## amorphous InGaZnO4 (cooled at 3 K/ps), O atom (bonded to 2 In and 1 Zn; to 3 In and 1 Zn without the defect; 3.78 Å from the defect) at an O vacancy holding two H (charge +2; as one H on metal and a hydroxyl; the missing O was bonded to 2 In, 1 Ga and 1 Zn; nearest metals Ga at 1.9 Å, Zn at 2.1 Å, In at 2.3 Å, In at 2.5 Å and Zn at 3.3 Å)
LAK on r2SCAN geometries results
remark: such values missed their lab check; a learned potential made the glass
¹⁷O quadrupole coupling C_Q (eQV_zz/h): 4.70 MHz